Calculated properties

orthorhombic ordered MgS0.25Se0.75 [Amm2], +3.6% biaxial strain in (001), no Poisson relaxation | DFT-HSE06 | mean NN distance 2.574 Å | smallest first-neighbour distance of selenium 2.608 Å | maximum first-shell Se–neighbour separation r_max 2.644 Å
rhombohedral Nb3W3Ga2 [R32], +1.5% biaxial strain in (11-20), no Poisson relaxation | DFT-r2SCAN | mean NN distance 2.623 Å | smallest first-neighbour distance of tungsten 2.546 Å | maximum first-shell W–neighbour separation r_max 3.194 Å
monoclinic HfTi2Se6 [C2/m], -2.4% biaxial strain in (001), no Poisson relaxation | DFT-r2SCAN | mean NN distance 2.513 Å | smallest first-neighbour distance of titanium 2.482 Å | maximum first-shell Ti–neighbour separation r_max 2.585 Å
tetragonal MnAg2Ga [P4/mmm], lattice fixed to that of MnCu2Ga | DFT-PBEsol | mean NN distance 2.544 Å | Ag-site bond length averaged over the 12 nearest neighbours 2.585 Å
monoclinic ordered Rb1.5K0.5ZnPb [Pm], -2.25% biaxial strain in (001), no Poisson relaxation | DFT-r2SCAN | mean NN distance 3.202 Å | smallest first-neighbour distance of zinc 2.643 Å | maximum first-shell Zn–neighbour separation r_max 2.644 Å
cadmium bromide, atomically thin sheet, +1% in-plane uniaxial strain perpendicular to the shortest lattice vector | DFT-r2SCAN | mean NN distance 2.794 Å | thickness t measured between outermost atomic centres 3.123 Å | smallest first-neighbour distance of cadmium 2.794 Å | maximum first-shell Cd–neighbour separation r_max 2.811 Å | lateral strain ε_lat (in-plane) -0.325 %
monoclinic CuBiO2 [P21/m], -2.25% biaxial strain in (001), no Poisson relaxation | DFT-PBEsol | mean NN distance 1.904 Å | smallest first-neighbour distance of bismuth 2.191 Å | maximum first-shell Bi–neighbour separation r_max 2.627 Å
monoclinic C2H12Ga2N2 [P21/c], +2.25% shear, axes [001] and [010] | HSE06+D3 | mean NN distance 1.229 Å | smallest first-neighbour distance of gallium 1.568 Å | maximum first-shell Ga–neighbour separation r_max 1.584 Å
monoclinic ordered Ni3Te0.5Se3.5 [Cm], lattice fixed to that of Pd6TeSe7 | r2SCAN+rVV10 | mean NN distance 2.402 Å | Ni-site bond length averaged over the 6 nearest neighbours 2.459 Å
triclinic ordered Zn0.4Cd0.6Se0.1S0.1Te0.8 [P1], +1% biaxial strain in (001), no Poisson relaxation | DFT-r2SCAN | mean NN distance 2.623 Å | smallest first-neighbour distance of sulfur 2.364 Å | maximum first-shell S–neighbour separation r_max 2.620 Å
tetragonal ordered W0.75Mo0.25O3 [I4mm] | DFT-r2SCAN (remark: doubtful: two programs disagree under PBEsol) | mean NN distance 1.820 Å | smallest first-neighbour distance of molybdenum 1.721 Å
tetragonal Ti2NiSi2 [P4/mbm], lattice fixed to that of Ti2IrSi2 | DFT-r2SCAN | mean NN distance 2.450 Å | Ni-site bond length averaged over the 4 nearest neighbours 2.365 Å
tetragonal HfAu5Zn4 [P4/mmm], +2% biaxial strain in (001), no Poisson relaxation | DFT-r2SCAN | mean NN distance 2.791 Å | smallest first-neighbour distance of zinc 2.767 Å | maximum first-shell Zn–neighbour separation r_max 2.802 Å
orthorhombic TiAg6Al6 [Immm], lattice fixed to that of TiCu6Al6 | DFT-r2SCAN | mean NN distance 2.500 Å | Ag-site bond length averaged over the 10 nearest neighbours 2.565 Å
tetragonal Y2Pd3ZnSi4 [P-4m2], +2% biaxial strain in (001), no Poisson relaxation | DFT-r2SCAN | mean NN distance 2.592 Å | smallest first-neighbour distance of yttrium 3.161 Å | maximum first-shell Y–neighbour separation r_max 3.308 Å
PbCdSn2S4 [Imma], on the lattice of PbCdSn2Se4 | DFT-r2SCAN | mean NN distance 2.957 Å | S-site bond length averaged over the 6 nearest neighbours 2.993 Å
BaPd2S4 [P21/m], +1.6% biaxial strain in the (001) plane, other dimensions held | DFT-r2SCAN | mean NN distance 2.397 Å | smallest first-neighbour distance of palladium 2.344 Å | maximum first-shell Pd–neighbour separation r_max 2.359 Å
orthorhombic TiNbMo5 [Fmm2], ε = +1% along [010], all other strain components zero | DFT-r2SCAN | mean NN distance 2.716 Å | smallest first-neighbour distance of titanium 2.729 Å | maximum first-shell Ti–neighbour separation r_max 3.318 Å
delafossite PdCoO2, +1.5% shear, axes [1-100] and [0001] | DFT-r2SCAN | mean NN distance 1.919 Å | smallest first-neighbour distance of cobalt 1.891 Å | maximum first-shell Co–neighbour separation r_max 1.895 Å
trigonal AlScPt2Ga2 [P-3m1], lattice fixed to that of MgScPt2Ga2 | DFT-r2SCAN | mean NN distance 2.655 Å | Al-site bond length averaged over the 14 nearest neighbours 2.905 Å
rhombohedral TlCrF6 [R-3], +1.5% biaxial strain in (0001), no Poisson relaxation | DFT-PBEsol | mean NN distance 1.935 Å | smallest first-neighbour distance of fluorine 1.897 Å | maximum first-shell F–neighbour separation r_max 1.897 Å
tetragonal ordered CsCaP0.5As0.5 [P4mm], lattice fixed to that of Cs2Sr2PAs | DFT-HSE06 | mean NN distance 3.290 Å | Ca-site bond length averaged over the 4 nearest neighbours 3.014 Å
monoclinic Ir3AgCu4 [Cm], +1% biaxial strain in (001), no Poisson relaxation | DFT-r2SCAN | mean NN distance 2.607 Å | smallest first-neighbour distance of copper 2.604 Å | maximum first-shell Cu–neighbour separation r_max 2.838 Å
tetragonal BaMnNiP2 [I-4m2], +1.5% shear, axes [001] and [100] | DFT-r2SCAN | mean NN distance 2.436 Å | smallest first-neighbour distance of barium 3.309 Å | maximum first-shell Ba–neighbour separation r_max 3.770 Å